Simulation summary

Ir4Co, (0001)-oriented film, about 11 Å thick ({111} on the underlying cubic axes), with Ru for the outermost Ir by LDA+SOC → net magnetic moment 0.25 μB per atom
Co2AlGe2(0001) slab in P-3m1, trigonal, 9.4 Å film by DFT-PBEsol → surface energy 1.22 J/m²
SrAgGe3 in I4mm, tetragonal by DFT-PBEsol → density of states within about 0.4 eV of the Fermi level 0.291 states/eV per atom
Ga5AlAsSb5 in P3m1, trigonal, In incorporated on the Ga sublattice (site 2 of 5), 1 in 15 by DFT-r2SCAN → lattice constant a 4.296 Å, lattice constant c 21.25 Å, mean distance from the doped site to its 4 nearest neighbours 2.786 Å, change in volume per atom 1.158 %